- reaction Ru(acac)2(CO)2* + O* → Ru(CH3C(O)CHC(CH2)O)(acac)(CO)2* + OH* on Ru(10-15), acac: acetylacetonate: harmonic transition-state theory on RPBE//rev-vdW-DF2 (remark: a lower path, on which other bonds change too, may exist) log10 k$_{fwd}$ (s⁻¹ per site, unit coverages) at 200 °C -4.0, log10 k$_{fwd}$ (s⁻¹ per site, unit coverages) at 300 °C -1.2, log10 k$_{fwd}$ (s⁻¹ per site, unit coverages) at 400 °C 0.8, base-10 logarithm of the per-site reverse rate constant in s⁻¹ at 300 °C and unit coverages -11.2
- Mo(OH)(ads) → MoO(ads) + H(ads) on the Mo(111) surface: harmonic transition-state theory on optB88-vdW//rev-vdW-DF2 (remark: the same calculation in rev-vdW-DF2 missed its lab check on barriers) 200 °C forward rate constant, log10(k/s⁻¹) 3.4, 300 °C forward rate constant, log10(k/s⁻¹) 5.1, 400 °C forward rate constant, log10(k/s⁻¹) 6.3, base-10 logarithm of the per-site reverse rate constant in s⁻¹ at 300 °C and unit coverages -0.2
- CH$_3$NH$_2$_ads → CH$_2$NH$_2$_ads + H_ads on silicon-terminated TiSi$_2$(111) with the C54 structure: harmonic transition-state theory on RPBE//rev-vdW-DF2 (remark: the barrier may be too low, as DFT didn't follow the whole path) 200 °C forward rate constant, log10(k/s⁻¹) -1.8, 300 °C forward rate constant, log10(k/s⁻¹) 0.6, 400 °C forward rate constant, log10(k/s⁻¹) 2.4, base-10 logarithm of the per-site reverse rate constant in s⁻¹ at 300 °C and unit coverages 3.0, reactive sticking coefficient at 300 °C (log10) -15.0
- dissociation of MoO$_2$Br$_2$* into MoOBr$_2$* and O* on Si-terminated hexagonal MoSi$_2$(10-11): harmonic transition-state theory on rev-vdW-DF2 (remark: this method missed its lab check on barriers) 200 °C forward rate constant, log10(k/s⁻¹) 5.1, 300 °C forward rate constant, log10(k/s⁻¹) 6.5, 400 °C forward rate constant, log10(k/s⁻¹) 7.5, base-10 logarithm of the per-site reverse rate constant in s⁻¹ at 300 °C and unit coverages 2.1, reactive sticking coefficient at 300 °C (log10) 0.0
- surface reaction RhCl(CO)$_2$(ads) + BH$_2$(ads) → Rh(CO)$_2$(ads) + BH$_2$Cl(ads) on Rh(111): harmonic transition-state theory on optB88-vdW//rev-vdW-DF2 (remark: the same calculation in rev-vdW-DF2 missed its lab check on barriers) log10 k$_{fwd}$ (s⁻¹ per site, unit coverages) at 200 °C 5.4, log10 k$_{fwd}$ (s⁻¹ per site, unit coverages) at 300 °C 6.6, log10 k$_{fwd}$ (s⁻¹ per site, unit coverages) at 400 °C 7.4, base-10 logarithm of the per-site reverse rate constant in s⁻¹ at 300 °C and unit coverages 9.3
- surface dissociation of adsorbed I2 to 2 adsorbed I atoms on the silicon-terminated (10-12) facet of TaSi$_2$: harmonic transition-state theory on optB88-vdW//rev-vdW-DF2 (remark: the same calculation in rev-vdW-DF2 missed its lab check on barriers; the saddle is mainly another motion than the bond's breaking) 200 °C forward rate constant, log10(k/s⁻¹) 11.8, 300 °C forward rate constant, log10(k/s⁻¹) 11.8, 400 °C forward rate constant, log10(k/s⁻¹) 11.9, reactive sticking coefficient at 300 °C (log10) 0.0
- reaction Ir(acac)3* → Ir(CH3C(O)CC(CH3)O)(acac)2* + H* on Ir(111) precovered with 1.2 acac per nm², 1.61 nm² cell, acac: acetylacetonate: harmonic transition-state theory on RPBE//rev-vdW-DF2 (remark: may be too fast, as any rise to the separated fragments isn't counted; the reactant is unbound in this method, so this means little) 200 °C forward rate constant, log10(k/s⁻¹) 10.9, 300 °C forward rate constant, log10(k/s⁻¹) 11.3, 400 °C forward rate constant, log10(k/s⁻¹) 11.7
- the reaction HF* → F* + H* on Al/Co-terminated CoAl(110): harmonic transition-state theory on RPBE//rev-vdW-DF2 200 °C forward rate constant, log10(k/s⁻¹) 9.5, 300 °C forward rate constant, log10(k/s⁻¹) 9.9, 400 °C forward rate constant, log10(k/s⁻¹) 10.1, base-10 logarithm of the per-site reverse rate constant in s⁻¹ at 300 °C and unit coverages 1.7, reactive sticking coefficient at 300 °C (log10) -3.2
- c-[CH(O)CHCHCHCH]* → CHCHCHCHCHO* on Ni(111): harmonic transition-state theory on RPBE//rev-vdW-DF2 200 °C forward rate constant, log10(k/s⁻¹) 6.8, 300 °C forward rate constant, log10(k/s⁻¹) 8.0, 400 °C forward rate constant, log10(k/s⁻¹) 8.8, log10 k$_b$(300 °C) in s⁻¹, backward reaction 5.8
- reaction W((CH3)3CN)2(N(CH3)2)2* → W(CH3C(CH2)(CH3)N)((CH3)3CN)(N(CH3)2)2* + H* on Si-terminated tetragonal WSi2(112): harmonic transition-state theory on r2SCAN+rVV10//rev-vdW-DF2 (remark: the same calculation in rev-vdW-DF2 missed its lab check on barriers) 200 °C forward rate constant, log10(k/s⁻¹) -2.6, 300 °C forward rate constant, log10(k/s⁻¹) 0.1, 400 °C forward rate constant, log10(k/s⁻¹) 2.0, base-10 logarithm of the per-site reverse rate constant in s⁻¹ at 300 °C and unit coverages -9.4, reactive sticking coefficient at 300 °C (log10) 0.0
- the reaction CH2CHCH2* → CH2CH* + CH2* on Ni-terminated δ-Ni2Si(100) (axes b < a < c): harmonic transition-state theory on optB88-vdW//rev-vdW-DF2 (remark: the same calculation in rev-vdW-DF2 missed its lab check on barriers) 200 °C forward rate constant, log10(k/s⁻¹) -0.6, 300 °C forward rate constant, log10(k/s⁻¹) 1.6, 400 °C forward rate constant, log10(k/s⁻¹) 3.3, base-10 logarithm of the per-site reverse rate constant in s⁻¹ at 300 °C and unit coverages 8.8
- reaction Ti(C2H5)I3* + H* → TiI3* + C2H6* on Al-terminated Al3Ti(110): harmonic transition-state theory on RPBE//rev-vdW-DF2 log10 k$_{fwd}$ (s⁻¹ per site, unit coverages) at 200 °C 6.4, log10 k$_{fwd}$ (s⁻¹ per site, unit coverages) at 300 °C 7.7, log10 k$_{fwd}$ (s⁻¹ per site, unit coverages) at 400 °C 8.6, base-10 logarithm of the per-site reverse rate constant in s⁻¹ at 300 °C and unit coverages -3.4
- elementary step CH$_2$CH* → CH$_2$* + CH* on Al$_3$Sc(111) with mixed Al/Sc termination: harmonic transition-state theory on RPBE//rev-vdW-DF2 200 °C forward rate constant, log10(k/s⁻¹) 3.2, 300 °C forward rate constant, log10(k/s⁻¹) 5.0, 400 °C forward rate constant, log10(k/s⁻¹) 6.2, base-10 logarithm of the per-site reverse rate constant in s⁻¹ at 300 °C and unit coverages 2.6
- elementary step CH$_2$CH* + * → C$_2$H$_2$* + H* on Al$_3$Ta(110) with Al termination: harmonic transition-state theory on optB88-vdW//rev-vdW-DF2 (remark: the same calculation in rev-vdW-DF2 missed its lab check on barriers) 200 °C forward rate constant, log10(k/s⁻¹) 2.7, 300 °C forward rate constant, log10(k/s⁻¹) 4.4, 400 °C forward rate constant, log10(k/s⁻¹) 5.6, base-10 logarithm of the per-site reverse rate constant in s⁻¹ at 300 °C and unit coverages 9.0
- Ta(CH3O)2N* + H* → Ta(CH3O)N* + CH3OH* on the N-terminated ε-TaN(10-11) surface: harmonic transition-state theory on RPBE//rev-vdW-DF2 (remark: the saddle is only one stage's, and another may be higher; DFT didn't follow the whole path) log10 k$_{fwd}$ (s⁻¹ per site, unit coverages) at 200 °C -11.3, log10 k$_{fwd}$ (s⁻¹ per site, unit coverages) at 300 °C -6.9, log10 k$_{fwd}$ (s⁻¹ per site, unit coverages) at 400 °C -3.8, base-10 logarithm of the per-site reverse rate constant in s⁻¹ at 300 °C and unit coverages 7.2
- the reaction cyclo[CH(SiI2)CHCHCHCH]* → (Cp)* + SiI2* on Ni/Si-terminated NiSi(111): harmonic transition-state theory on rev-vdW-DF2 (remark: this method missed its lab check on barriers) 200 °C forward rate constant, log10(k/s⁻¹) 7.6, 300 °C forward rate constant, log10(k/s⁻¹) 8.7, 400 °C forward rate constant, log10(k/s⁻¹) 9.5
- dissociation of adsorbed IrH into adsorbed Ir and adsorbed H on Al/Ir-terminated IrAl(110): harmonic transition-state theory on r2SCAN+rVV10//rev-vdW-DF2 (remark: the same calculation in rev-vdW-DF2 missed its lab check on barriers) 200 °C forward rate constant, log10(k/s⁻¹) 13.0, 300 °C forward rate constant, log10(k/s⁻¹) 13.1, 400 °C forward rate constant, log10(k/s⁻¹) 13.1, base-10 logarithm of the per-site reverse rate constant in s⁻¹ at 300 °C and unit coverages 11.6
- surface reaction C$_2$H$_5$(ads) → C$_2$H$_4$(ads) + H(ads) on Co/Si-terminated CoSi(100) with 15.4 Si adatoms per nm², lateral cell area: 1.17 nm²: harmonic transition-state theory on RPBE//rev-vdW-DF2 (remark: the surface itself rearranges; the layer rearranges into a higher form than its reference, and a lower one may exist) 200 °C forward rate constant, log10(k/s⁻¹) -4.3, 300 °C forward rate constant, log10(k/s⁻¹) -1.3, 400 °C forward rate constant, log10(k/s⁻¹) 0.8, base-10 logarithm of the per-site reverse rate constant in s⁻¹ at 300 °C and unit coverages -0.8
- reaction WCp2* + H* → W(Cp)* + CpH* on W(110): harmonic transition-state theory on RPBE//rev-vdW-DF2 (remark: the saddle is only one stage's, and another may be higher; DFT didn't follow the whole path) log10 k$_{fwd}$ (s⁻¹ per site, unit coverages) at 200 °C -7.3, log10 k$_{fwd}$ (s⁻¹ per site, unit coverages) at 300 °C -3.8, log10 k$_{fwd}$ (s⁻¹ per site, unit coverages) at 400 °C -1.4, base-10 logarithm of the per-site reverse rate constant in s⁻¹ at 300 °C and unit coverages -0.5
- the reaction TiCpCl3* + Al* → TiCpCl2* + AlCl* on Al-terminated γ-TiAl(110): harmonic transition-state theory on optB88-vdW//rev-vdW-DF2 (remark: the same calculation in rev-vdW-DF2 missed its lab check on barriers) log10 k$_{fwd}$ (s⁻¹ per site, unit coverages) at 200 °C 10.1, log10 k$_{fwd}$ (s⁻¹ per site, unit coverages) at 300 °C 10.5, log10 k$_{fwd}$ (s⁻¹ per site, unit coverages) at 400 °C 10.8, base-10 logarithm of the per-site reverse rate constant in s⁻¹ at 300 °C and unit coverages -2.4
- CH$_3$NH$_2$(a) → CH$_2$NH$_2$(a) + H(a) on CoSi$_2$(110)-Co/Si: harmonic transition-state theory on r2SCAN+rVV10//rev-vdW-DF2 (remark: the same calculation in rev-vdW-DF2 missed its lab check on barriers) 200 °C forward rate constant, log10(k/s⁻¹) 1.9, 300 °C forward rate constant, log10(k/s⁻¹) 3.6, 400 °C forward rate constant, log10(k/s⁻¹) 4.9, base-10 logarithm of the per-site reverse rate constant in s⁻¹ at 300 °C and unit coverages 3.1, reactive sticking coefficient at 300 °C (log10) -2.2
- AlH$_3$Cl(a) → AlH$_2$Cl(a) + H(a) on NiAl(110)-Al/Ni: harmonic transition-state theory on optB88-vdW//rev-vdW-DF2 (remark: the same calculation in rev-vdW-DF2 missed its lab check on barriers) 200 °C forward rate constant, log10(k/s⁻¹) 12.6, 300 °C forward rate constant, log10(k/s⁻¹) 12.7, 400 °C forward rate constant, log10(k/s⁻¹) 12.8, base-10 logarithm of the per-site reverse rate constant in s⁻¹ at 300 °C and unit coverages 11.8
- elementary step CH$_2$NH$_2$* + * → CHNH$_2$* + H* on NbSi$_2$(10-12) with Si termination: harmonic transition-state theory on r2SCAN+rVV10//rev-vdW-DF2 (remark: the same calculation in rev-vdW-DF2 missed its lab check on barriers; the surface itself rearranges) 200 °C forward rate constant, log10(k/s⁻¹) 1.9, 300 °C forward rate constant, log10(k/s⁻¹) 3.8, 400 °C forward rate constant, log10(k/s⁻¹) 5.2, base-10 logarithm of the per-site reverse rate constant in s⁻¹ at 300 °C and unit coverages 4.8
- elementary step RuO(OH)* + * → RuO$_2$* + H* on RuAl(100) with Al termination: harmonic transition-state theory on rev-vdW-DF2 (remark: this method missed its lab check on barriers) 200 °C forward rate constant, log10(k/s⁻¹) 3.6, 300 °C forward rate constant, log10(k/s⁻¹) 5.2, 400 °C forward rate constant, log10(k/s⁻¹) 6.3, base-10 logarithm of the per-site reverse rate constant in s⁻¹ at 300 °C and unit coverages 4.9